Simulation summary

CsNaAsH (P3m1, #156); DFT-PBEsol; calculated band gap 0.93 eV
Al5NP4 (Imm2, #44); r²SCAN+rVV10; hole mass (harmonic mean over directions) 0.435 m_e
In2GaAlSb4 (P-4m2); PET-OMat-S+D3(BJ) (machine-learned potential); elastic constant C44 29.01 GPa; Poisson's ratio (Hill average) 0.296; Vickers hardness (empirical estimate) 3.205 GPa; longitudinal speed of sound in a polycrystal 3.721 km/s; transverse speed of sound in a polycrystal 2.002 km/s; elastic Debye temperature 209.9 K
Ti6O (P-31m, #162), -2% equibiaxial strain in (11-20); GFN1-xTB (tight binding) (remark: without LO-TO splitting); top optical phonon 326 cm-1
PtSe (R3m, #160), +3% equibiaxial strain in (0001); DFT-r2SCAN; volume 19.8 Å³/atom
HfZrGe (P4/nmm, #129); DFT-PBEsol; bulk modulus 129 GPa
MnFeAl2 (P4/mmm, #123), (100) biaxial strain, ε_∥ = +2%, ε_⊥ = 0; DFT-r2SCAN (remark: without LO-TO splitting); top optical phonon 350 cm-1
Rb5AuI4 (I4/mmm, #139), +1% equibiaxial strain in (001); DFT-PBEsol; lowest optical phonon at the zone centre (negative if imaginary) 13.07 cm⁻¹; mean electronic relative permittivity 2.989; long-wavelength refractive index (mean over directions) 1.729; birefringence (extraordinary less ordinary index) 0.000
ZrAuIn2 (P4/mmm, #123); TM; energy of formation -0.44 eV/atom
Ag2LiAsTe4 (I-4, #82); DFT-HSE06; energy of formation -0.24 eV/atom
Mn2Co3Al (Cmmm), +2.25% biaxial strain in the (100) plane; DFT-r2SCAN; lattice constant a 3.946 Å; lattice constant b 12.26 Å; lattice constant c 2.919 Å; density 7.375 g/cm³; mean distance to the nearest neighbour 2.454 Å; shortest distance from Al to its first shell of neighbours 2.454 Å
VPd (P2/m, #10); DFT (LDA) (remark: doubtful: it includes the strain energy of another functional's geometry); energy of formation -0.21 eV/atom